First-principles data

1. In3Ag2(100) surface [C2/m, No. 12], 4.5 Å thick film: rev-vdW-DF2 (remark: doubtful) DOS near EF (about ±0.2 eV) 0.451 states/eV per atom
2. Pb3Au(100) surface [I-42m, No. 121], 9.0 Å thick film: HSE12s DOS near EF (about ±0.2 eV) 0.440 states/eV per atom
3. CuAgSc4 [P4/mmm, No. 123]: HISS DOS near EF (about ±0.2 eV) 0.697 states/eV per atom, near-EF spin polarization 11.10 %, largest single-site spin moment (m_max) 0.475 μB
4. YMg2As2(10-11) surface [P-3m1, No. 164], 13.1 Å thick film: BEEF-vdW DOS near EF (about ±0.2 eV) 0.394 states/eV per atom
5. Sc2Ca2Sb2P(100) surface [I4/mmm, No. 139], 12.1 Å thick film: DFT (r2SCAN) DOS near EF (about ±0.2 eV) 0.604 states/eV per atom
6. Sn2InZr [P4/mmm, No. 123]: mBEEF DOS near EF (about ±0.2 eV) 0.537 states/eV per atom, average band velocity magnitude at EF 5.444 10⁵ m/s
7. AlNi5(001) surface [Pmmn, No. 59], 9.9 Å thick film: DFT (LDA) DOS near EF (about ±0.2 eV) 1.391 states/eV per atom, near-EF spin polarization -45.22 %, largest single-site spin moment (m_max) 0.482 μB
8. PoSe3 [Im-3m], (001) surface, 11.7 Å film: hybrid DFT (HSE06) (remark: doubtful) DOS near EF (about ±0.2 eV) 0.411 states/eV per atom
9. CoFe2Mn2 [R-3m, No. 166]: DFT (PBEsol) DOS near EF (about ±0.2 eV) 1.491 states/eV per atom
10. Al2Pt5Mg(100) surface [I4/mmm, No. 139], 8.0 Å thick film: DFT (PBEsol) DOS near EF (about ±0.2 eV) 0.476 states/eV per atom
11. PdMg5(101) surface [P4/mmm, No. 123], 12.4 Å thick film: DFT (PBEsol) DOS near EF (about ±0.2 eV) 0.392 states/eV per atom
12. PtRu3GeSi3, (110)-oriented film, thickness ~11 Å, Pb replacing the outermost Si atoms: DFT (LDA) (remark: doubtful) DOS near EF (about ±0.2 eV) 0.392 states/eV per atom
13. TaTi(100) surface [P4/nmm, No. 129], 11.4 Å thick film: hybrid DFT (HSE06) DOS near EF (about ±0.2 eV) 1.119 states/eV per atom
14. InIr2Ti [P4/mmm, No. 123]: r2SCAN+rVV10 DOS near EF (about ±0.2 eV) 0.365 states/eV per atom, average band velocity magnitude at EF 6.378 10⁵ m/s
15. BiSc3Te2 [Immm, No. 71]: DFT (PBEsol) DOS near EF (about ±0.2 eV) 0.613 states/eV per atom, Voigt–Reuss–Hill shear modulus 34.33 GPa, E_Hill 88.20 GPa, Poisson's ratio (Voigt–Reuss–Hill average) 0.285, longitudinal acoustic velocity (polycrystalline average) 4.148 km s⁻¹, speed of sound (shear waves, polycrystal) 2.275 km s⁻¹
16. Sc5AsSe5(100) surface [C2/m, No. 12], 17.1 Å thick film: DFT (r2SCAN) DOS near EF (about ±0.2 eV) 0.428 states/eV per atom